Simulation summary

We ran r2SCAN on YZr in Pbcm and found that its bulk modulus K is 54 GPa.